Simulation summary

We ran DD-RSH-CAM on a carbon atom occupying a nitrogen lattice site in h-BN [P63/mmc] (remark: this method missed its lab check) and found that its most positive stable charge is 1 e and its q_min (lowest stable charge state) is -1 e.
We ran HSE06 on a carbon–silicon defect pair (C_O–Si_Hf) in monoclinic HfO2 (charge +1, spin 1/2, on the O site with 4 Hf at a mean 2.20 Å, about C1 symmetry, nucleus: Hf with 7 O at 2.01 to 2.37 Å, 3.37 Å from the atom with the most spin) (remark: this charge is never the stable one; the isotropic part lacks core polarization) and found that its isotropic hyperfine coupling constant of ¹⁷⁷Hf is 10.2 MHz and its ¹⁷⁷Hf anisotropic hyperfine parameter b (A∥ = a + 2b) is 1.50 MHz.
When Si atom adsorbed on the Al-terminated RuAl(100) surface is calculated with rev-vdW-DF2, the closest Si(ads)–Al(surf) contact is 2.55 Å and the closest Si(ads)–Ru(surf) contact is 3.00 Å.
We ran transition-state theory on optB88-vdW//r2SCAN+rVV10 on the reaction SiMe3(NEt2) → SiMe3* + NEt2* (SiMe3(NEt2) = (diethylamino)trimethylsilane) on Cu(111) (clean surface) (surface cell area 0.88 nm², p = 10 Pa) (remark: r2SCAN+rVV10 missed its lab check on sticking probabilities; crowded by its periodic images; with estimated vibrations) and found that its log10 of the rate constant from the adsorbed state in s⁻¹ at 250 °C is -6.7.
When Si–N bond cleavage by HF at Si(NH2)2-NH in the Si(NH2)2NH(SiH2NH) ring (silicon nitride cluster model) in aqueous solution (extra explicit waters: 3, etchant: 1 M, mechanism: associative) is calculated with ωB97M-V/SMD//B3LYP-D4 (remark: this method missed its lab check), the free energy of the product complex with respect to the isolated reactants at 25 °C is -146.7 kJ mol⁻¹.
We ran CCSD(T)//ωB97X-D3(BJ) on the gas-phase dissociative electron attachment e⁻ + SiH3(OSiMe3) → SiH3⁻ + OSiMe3 (remark: not checked against measurements) and found that its reaction threshold energy from thermochemistry at 0 K is 4.19 eV.
We ran RPBE//rev-vdW-DF2 on the reaction Ru(CH3C(O)CHC(CH2)O)(acac)(CO)2* → Ru(acac)(CO)2* + CH3C(O)CHC(CH2)O* on Ru(0001) precovered with 15.7 Si per nm² (1.59 nm² cell, acac: acetylacetonate) (remark: the search may have missed a lower arrangement of the layer; the barrier may be far too high, as the top wasn't joined to the reactant; no saddle, as the path falls straight to the products; further bonds break past the saddle) and found that its maximum energy along the proposed path relative to the separately adsorbed products is 3.27 eV.
When the Ti-decorated Σ9 (221)[1-10] symmetric tilt grain boundary in fcc Rh (substitutional at Rh site, 4.62 solute atoms/nm²) is calculated with PBEsol + Landauer transport (remark: the same calculation in r2SCAN missed its lab check on pure metals' clean boundaries; may not be converged), the additional specific resistance due to the solute is 0.229 fΩ m², the specific resistance is 0.636 fΩ m², the mean probability of electron backscattering at the interface is 58.8 % and the G/A (Landauer) is 0.9249 ×10¹⁵ S/m².
We ran r2SCAN on the Σ61 (650)[001] symmetric tilt grain boundary in fcc Ir and found that its distance from the centre of the largest interstitial void to the nearest atomic nucleus is 2.13 Å.
We ran r2SCAN on an N dangling bond (backed by two Si) with added H near the interface of nitrided SiO2 on Si(001) (2.0 angstroms inside the SiO2 (amorphous) from interface 2) (remark: one site in one model; a lower structure may be missing; the same calculation in HSE06 missed its lab check) and found that its binding energy (positive if bound) relative to interstitial H 5.2 Å into the amorphous SiO2 (Fermi level at the VBM of Si) is 3.63 eV, its binding energy (positive if bound) relative to interstitial H 5.2 Å into the amorphous SiO2 (Fermi level at mid-gap of Si) is 3.63 eV and its binding energy (positive if bound) relative to interstitial H 5.2 Å into the amorphous SiO2 (Fermi level at the CBM of Si) is 2.88 eV.
We ran ωB97M-V//ωB97X-D3(BJ) on the gas-phase abstraction Pt(CH3)3Cp + H → Pt(CH2)(CH3)2Cp + H2 and found that its Eckart tunneling correction factor for the highest transition state at 100 °C is 4.3, its Eckart tunneling correction factor for the highest transition state at 200 °C is 2.4, its Eckart tunneling correction factor for the highest transition state at 300 °C is 1.8 and its Eckart tunneling correction factor for the highest transition state at 400 °C is 1.6.
When an iron atom occupying a tin lattice site in rutile SnO2 (charge -1, spin 5/2, about D2h symmetry, nucleus: O with 3 Sn at 2.05 to 2.07 Å, 4.67 Å from the atom with the most spin, mean of 2 alike) is calculated with r2SCAN on HSE06 geometries, the nuclear quadrupole coupling constant of ¹⁷O is 6.23 MHz and the site spin magnetisation (Voronoi-cell integration) is 0.007 electrons.
We ran HSE06 on a chlorine atom occupying an arsenic lattice site in ZB GaAs and found that its nearest-neighbour Cl–Ga distance, charge state 0 is 2.43 Å and its displacement of Cl from the lattice site in charge state 0 is 0.87 Å.
When an O atom (bonded to 3 In and 1 Ga; 3.94 Å from the defect) at an O vacancy (charge +2; the missing O was bonded to 3 In and 1 Zn; nearest metals Zn at 1.9 Å, In at 1.9 Å, In at 2.6 Å, In at 2.9 Å and In at 3.0 Å) in non-crystalline In–Ga–Zn oxide with [In]:[Ga]:[Zn] = 3:1:2 is calculated with HSE06 on r2SCAN geometries (remark: such values missed their lab check; a learned potential made the glass; the sign means little, as η is near 1), the oxygen-17 quadrupolar coupling C_Q is 2.46 MHz.
We ran HSE06-D3//r2SCAN+rVV10 on atomic F adsorbed on hydroxylated α-Al2O3(1-102), with 4.1 terminal OH and 4.1 bridging OH per nm² (coverage 0.82 per nm²) (remark: not checked against measurements; a bond of the surface opens) and found that its E_ads (negative for stable adsorption) is -2.96 eV and its adsorption energy relative to ½ F2 is -2.19 eV.
When an O atom (bonded to 2 In and 1 Zn at 1.79 to 2.12 Å) in low-density a-InGaZnO4 (ρ = 5.53 g/cm³) (sample 3, generated by quenching, no defect introduced) is calculated with r2SCAN with semicore states (remark: such values missed their lab check; a learned potential made the glass), the oxygen-17 quadrupolar coupling C_Q is 4.85 MHz.
When pseudomorphic Ti/ML-WSe2, where ML denotes a single layer of WSe2 (θ = 2 ML) is calculated with r2SCAN+rVV10, the E_vac − EF is 3.75 eV, the minimum first-layer–substrate Se distance is 2.58 Å, the mean Bader charge per first-layer atom is 0.43 e, the absolute value of the Hirshfeld-projected spin moment per atom, top layer is 1.33 μB and the d-band center (εd) of the topmost layer relative to EF is 1.27 eV.
When a carbon interstitial in B-Nb2O5 is calculated with r2SCAN (remark: a lower state may be missing), the number of unpaired electrons (q = +4) is 0.0, the number of unpaired electrons (q = +3) is 1 and the number of unpaired electrons (q = 0) is 0.0.
When the second intermediate in the aqueous cleavage of the Ge-Si bond of Ge(SiH3)(OH)2-SiH3 (a cluster model of SiGe) by water (3 further explicit waters, in pure water, associative path; at this point: with the bond broken and a new group on the center) is calculated with B3LYP-D4/C-PCM, the Ge–Si distance to the leaving group is 4.056 Å.
We ran RPBE on the Σ19 (116)[1-10] symmetrical tilt grain boundary in body-centered cubic niobium (remark: not checked against measurements) and found that its work of separation of the interface is 3.39 J/m².
We ran scalar-relativistic Hartree-Fock on an isolated pair of neutral Te and Lu atoms (lowest electronic state found, relative to the separate atoms) (remark: not checked against measurements) and found that its interatomic potential energy U(r) at r = 0.4 Å is 8126.8 eV, its interatomic potential energy U(r) at r = 0.45 Å is 5581.5 eV, its interatomic potential energy U(r) at r = 0.5 Å is 3955.3 eV, its interatomic potential energy U(r) at r = 0.6 Å is 2145.5 eV, its interatomic potential energy U(r) at r = 0.7 Å is 1229.2 eV and its interatomic potential energy U(r) at r = 0.8 Å is 726.7 eV.
When the gas-phase ligand exchange MoO2(acac)2 + AlH3 → MoH(O)2(acac) + AlH2(acac) (acac: acetylacetonate) is calculated with PW6B95-D3(BJ)//ωB97X-D3(BJ) (remark: not checked against measurements), the molar reaction enthalpy ΔrH at T = 298 K is -145.2 kJ mol⁻¹.
When a gain peak (mostly the antisymmetric deformation of CH3 bonded to Si) in the infrared difference spectrum (after less before, reacting groups only, field normal to the surface, 20 cm-1 line width) of the step SiH3CH3(g) → SiH2CH3* + H* (at two bonded surface atoms (bare Si and bare Si)) on Si(110) surface with all other sites capped by H (cell area 1.3 nm²) is calculated with r2SCAN+rVV10 (remark: not checked against measurements; this method's intensities are noisy on Si and Ge, and weak ones by twofold or more; the product may have lower forms), the integrated absorption intensity A gained per cell, as for one IR line of equal height is 2.5 km/mol.
When the aqueous cleavage of the Zn-O bond of Zn(OH)(H2O)2-OSn(OH)3 (a cluster model of an oxide of In, Ga, Zn or Sn, such as IGZO or ITO) by OH⁻ (3 further explicit waters, etchant at 1 mol/L, hydrolysis) is calculated with ωB97M-V/C-PCM//B3LYP-D4 (remark: this method missed its lab check; includes the metal's uptake of water; the metal may hold too few waters; forms with a further bridge, which can be much lower, were left out), the relative Gibbs energy of the pre-reactive complex (25 °C, separated reactants as zero) is -145.6 kJ mol⁻¹, the Gibbs free energy of activation for Zn–O bond cleavage at 25 °C relative to the separated reactants is -88.8 kJ mol⁻¹ and the free energy of the product complex with respect to the isolated reactants at 25 °C is -98.3 kJ mol⁻¹.
We ran r2SCAN+rVV10 on threefold-coordinated Ge atom bonded to two Ge and one O, close to the Al2O3/Ge(001) interface (0.3 Å into the Ge from interface 2, the lower (001) face of Ge against Al2O3, total charge 0, reaction: Ge• + HF → Ge-F + H) (remark: one path at one site in one model; the released atom ends up bonded, not free; the start was held apart, and is no minimum; not checked against measurements) and found that its IS energy referenced to the separated reactants, neutral dangling bond and gas-phase HF is -0.19 eV.
We ran ωB97M-V//ωB97X-D3(BJ) on the gas-phase dissociation NiCpF⁻ → NiCp + F⁻ (remark: not checked against measurements; the double hybrid and the other functionals disagree) and found that its 0 K dissociation energy is 3.01 eV.
We ran rev-vdW-DF2 on the dissociation of adsorbed CH3N(CH3)CH2CHN(CH2)CH3 into adsorbed CH3N(CH3)CH2CN(CH2)CH3 and H on the Al/Co-terminated CoAl(110) surface (remark: not checked against measurements) and found that its energy change of the surface reaction, each species adsorbed on its own is -0.27 eV.
When CH3O* → HCHO* + H* on the Mo/Si-terminated (110) surface of tetragonal MoSi2 is calculated with r2SCAN+rVV10//rev-vdW-DF2 (remark: the same calculation in rev-vdW-DF2 missed its lab check), the activation barrier relative to the adsorbed reactant is 1.04 eV.
When a free-standing (101) slab of tetragonal (P42/nmc) HfO2 with 6 cation layers (orientation given for a 3.6 × 3.6 × 5.2 Å bulk cell, uncapped, calcium doping in the second cation plane, 1 Ca in place of Hf with 1 oxygen vacancy per 45 Å² cell) is calculated with PBEsol on r2SCAN+rVV10 geometries (remark: not checked against measurements; the doped film is only metastable), the solution energy (taking up rock-salt CaO and giving off monoclinic HfO2) is -0.896 eV per Ca and the change in the vacuum level difference across the slab relative to the undoped slab (surface closer to the dopants minus surface farther away) is -0.83 eV.
We ran HSE06 on r2SCAN+rVV10 geometries on polar orthorhombic (Pca21) ZrO2 with Si on 6.25% of the cation sites (film orientation (111), 0% biaxial strain, single quasi-random Zr30Si2O64 supercell, lowest unconstrained path located for switching 32 formula units) (remark: not checked against measurements; the path passes a structure below both polar states) and found that its ΔEsw (switching barrier) is 5.4 meV per formula unit.
When CHNH* dissociation to HCN* + H* over Si-terminated HfSi(210) (lattice constants b < c < a) is calculated with r2SCAN+rVV10//rev-vdW-DF2 (remark: not checked against measurements), the energy change of the surface reaction, each species adsorbed on its own is 0.20 eV.
We ran RPBE on the Σ17 (410)[001] symmetric tilt grain boundary in rock-salt TiN (remark: not checked against measurements) and found that its work of separation of the interface is 1.13 J/m².